| Crystal | Space group | Functional | Result |
|---|---|---|---|
| VMo3 intermetallic | Fm-3m | PBEsol | elastic stiffness c44 91.40 GPa; Drude ħω_p (rms average over x, y and z) 7.732 eV; direction-averaged ρλ 6.797 10⁻¹⁶ Ω m²; isotropic Poisson ratio (VRH) 0.312; longitudinal wave velocity of the polycrystalline aggregate 6.580 km/s; polycrystalline transverse sound velocity 3.442 km/s |
| TlSb2O4Br | P4/mmm | MACE-MPA-0 (machine-learned potential) | elastic stiffness c44 10.12 GPa; isotropic Poisson ratio (VRH) 0.304; longitudinal wave velocity of the polycrystalline aggregate 3.515 km/s; polycrystalline transverse sound velocity 1.864 km/s; θ_D from elastic constants 242.6 K |
| ZrAuIn | P63mc | SevenNet-l3i5 (machine-learned potential) | elastic stiffness c44 31.15 GPa; isotropic Poisson ratio (VRH) 0.369; longitudinal wave velocity of the polycrystalline aggregate 3.261 km/s; polycrystalline transverse sound velocity 1.488 km/s; θ_D from elastic constants 179.3 K |
| YAgGa intermetallic | P-6m2 | PET-OMAD-S (machine-learned potential) | elastic stiffness c44 33.38 GPa; maximum zone-centre phonon frequency ω_max of the modelled cell 194.0 cm^-1; isotropic Poisson ratio (VRH) 0.280; longitudinal wave velocity of the polycrystalline aggregate 4.244 km/s; polycrystalline transverse sound velocity 2.348 km/s; θ_D from elastic constants 285.0 K |
| Ti2RuAgAl2 intermetallic | P-6m2 | PET-OMAD-S (machine-learned potential) | elastic stiffness c44 10.38 GPa; isotropic Poisson ratio (VRH) 0.412; longitudinal wave velocity of the polycrystalline aggregate 5.176 km/s; polycrystalline transverse sound velocity 2.003 km/s; θ_D from elastic constants 272.8 K |
| ZrPtGe | F-43m | PBEsol | elastic stiffness c44 78.95 GPa; isotropic Poisson ratio (VRH) 0.321; longitudinal wave velocity of the polycrystalline aggregate 4.878 km/s; polycrystalline transverse sound velocity 2.506 km/s; θ_D from elastic constants 312.2 K |
| NbRuC | P3m1 | PET-MAD-S 1.6 (machine-learned potential) | elastic stiffness c44 61.75 GPa; isotropic Poisson ratio (VRH) 0.389; longitudinal wave velocity of the polycrystalline aggregate 5.910 km/s; polycrystalline transverse sound velocity 2.518 km/s; θ_D from elastic constants 361.7 K |
| TiCuAl intermetallic | P6_3/mmc | MACE-MPA-0 (machine-learned potential) | elastic stiffness c44 59.45 GPa; isotropic Poisson ratio (VRH) 0.258; longitudinal wave velocity of the polycrystalline aggregate 6.250 km/s; polycrystalline transverse sound velocity 3.568 km/s; θ_D from elastic constants 481.9 K |
| YPdZnGe2 | I-4m2 | MACE-MPA-0 (machine-learned potential) | elastic stiffness c44 36.66 GPa; isotropic Poisson ratio (VRH) 0.332; longitudinal wave velocity of the polycrystalline aggregate 4.451 km/s; polycrystalline transverse sound velocity 2.232 km/s; θ_D from elastic constants 282.8 K |
| ordered Ge0.1Si0.9 | R3m | PET-OMat-S (machine-learned potential) | elastic stiffness c44 52.92 GPa; isotropic Poisson ratio (VRH) 0.216; empirically estimated Vickers hardness 8.889 GPa; longitudinal wave velocity of the polycrystalline aggregate 7.891 km/s; polycrystalline transverse sound velocity 4.749 km/s; θ_D from elastic constants 569.5 K |
| radium palladium fluoride (RaPdF6) | R-3m | PET-MAD-S 1.6 (machine-learned potential) | elastic stiffness c44 13.21 GPa; isotropic Poisson ratio (VRH) 0.340; longitudinal wave velocity of the polycrystalline aggregate 3.652 km/s; polycrystalline transverse sound velocity 1.797 km/s; θ_D from elastic constants 244.3 K |
| TiSi3C4 | P3m1 | PET-OMAD-S (machine-learned potential) | elastic stiffness c44 61.45 GPa; isotropic Poisson ratio (VRH) 0.271; longitudinal wave velocity of the polycrystalline aggregate 9.917 km/s; polycrystalline transverse sound velocity 5.557 km/s; θ_D from elastic constants 828.2 K |